{"compound": "Al₅Ag", "space_group": "P2/m", "system": "B atom occupying an Al lattice site (next to 1 Ag and 11 Al), 1/30 substitution", "method": "LDA", "substitution energy [eV]": 1.84}
{"compound": "CuPt-ordered AlGaAs₂", "system": "Se atom occupying an As lattice site (next to 1 Al and 3 Ga), 1/14 substitution", "method": "PBEsol+D3", "remark": "doubtful: it includes the strain energy of another functional's geometry", "substitution energy [eV]": 0.44}
{"compound": "AlGaBAs₃", "space_group": "P3m1", "system": "Si atom occupying a Ga lattice site, 1/9 substitution", "method": "PBE", "substitution energy [eV]": 1.02}
{"compound": "Zn₃MgO₄", "space_group": "R3̄m", "system": "F atom occupying an O lattice site (next to 6 Zn), 1/16 substitution", "method": "PBE", "substitution energy [eV]": 0.39}
{"compound": "cubic STO", "space_group": "Pm3̄m", "system": "Ag atom occupying a Sr lattice site, 1/8 substitution", "method": "PBE", "substitution energy [eV]": 7.51}
{"compound": "K₃CsBr₄", "space_group": "Im3̄m", "system": "Cl atom occupying a Br lattice site, 1/16 substitution", "method": "PET-OMat-S+D3(BJ) (machine-learned potential)", "substitution energy [eV]": -0.37}
{"compound": "rock-salt silver chloride", "system": "I atom occupying a Cl lattice site, 1/16 substitution", "method": "r²SCAN", "remark": "doubtful: it includes the strain energy of another functional's geometry", "substitution energy [eV]": 0.54}
{"compound": "Al2Cu", "space_group": "P2/m", "system": "In substituting for Al (next to 8 Al and 4 Cu), 1 in 24", "method": "LAK", "remark": "doubtful: it includes the strain energy of another functional's geometry", "substitution energy [eV]": 1.21}
{"compound": "lithium sulfide", "space_group": "Immm", "system": "Bi atom occupying a S lattice site, biaxial ε∥ = +3.6% on (110), doping level 1/8", "method": "PBEsol", "substitution energy [eV]": 4.58}
{"compound": "Hg₃S₂Te", "space_group": "P3m1", "system": "In atom occupying a Hg lattice site (next to 3 S and 1 Te), 1/12 substitution", "method": "r2SCAN+rVV10", "substitution energy [eV]": -0.72}
{"compound": "Cu6GaSn", "space_group": "P-6m2", "system": "Hg substituting for Ga, 1 in 6", "method": "PBEsol", "substitution energy [eV]": 0.58}
{"compound": "pyrite-type nickel disulfide", "system": "Sn atom occupying a Ni lattice site, 1/8 substitution", "method": "revTPSS", "remark": "doubtful: it includes the strain energy of another functional's geometry", "substitution energy [eV]": 1.12}
{"compound": "WSSe", "space_group": "P3m1", "system": "Sb substituting for Se (site 2 of 4), 1 in 12", "method": "r2SCAN+D3(BJ)", "remark": "doubtful: it includes the strain energy of another functional's geometry", "substitution energy [eV]": 2.45}
{"compound": "B₂AsSb", "space_group": "R3m", "system": "Sn atom occupying a Sb lattice site, 1/7 substitution", "method": "PBEsol", "remark": "doubtful: it includes the strain energy of another functional's geometry", "substitution energy [eV]": 0.68}
{"compound": "R8 Si", "space_group": "R-3", "system": "Ge substituting for Si (site 2 of 2), 1 in 32", "method": "PBEsol", "remark": "doubtful", "substitution energy [eV]": 0.16}
{"compound": "Ga₄P₂AsSb", "space_group": "P3m1", "system": "Si atom occupying a Sb lattice site, 1/4 substitution", "method": "PBE", "remark": "doubtful", "substitution energy [eV]": 0.12}
{"compound": "inverse spinel magnesium gallate", "space_group": "Imma", "system": "Ti atom occupying a Ga lattice site (6-fold site), 1/8 substitution", "method": "PBEsol", "substitution energy [eV]": -2.10}
{"compound": "WNbSe₄", "space_group": "Pmma", "system": "Sb atom occupying a Se lattice site (next to 1 Nb and 2 W), 1/16 substitution", "method": "vdW-DF2", "remark": "doubtful: it includes the strain energy of another functional's geometry", "substitution energy [eV]": 2.16}
{"compound": "AlInS₃", "space_group": "R32", "system": "Zn atom occupying an In lattice site, 1/6 substitution", "method": "PBE", "substitution energy [eV]": 1.07}
{"compound": "TiMoN2", "space_group": "P-3m1", "system": "B substituting for N, 1 in 18", "method": "PBEsol", "substitution energy [eV]": 3.06}
{"compound": "CuMgP", "space_group": "Pnma", "system": "Cd atom occupying a Cu lattice site, 1/8 substitution", "method": "PBE", "substitution energy [eV]": 1.70}
{"compound": "Al₂InSb₃", "space_group": "P1", "system": "Sn atom occupying an Al lattice site (site 2 of 4), 1/8 substitution", "method": "PBE", "remark": "doubtful", "substitution energy [eV]": 0.78}
{"compound": "In4BAs2Sb3", "space_group": "Cm", "system": "Sn substituting for In (next to 4 Sb), 1 in 12", "method": "PET-OMat-S (machine-learned potential)", "substitution energy [eV]": 0.15}
{"compound": "TiSiO4", "space_group": "F-43m", "system": "Sb substituting for Si, 1 in 4", "method": "PET-OMat-S+D3(BJ) (machine-learned potential)", "substitution energy [eV]": 5.91}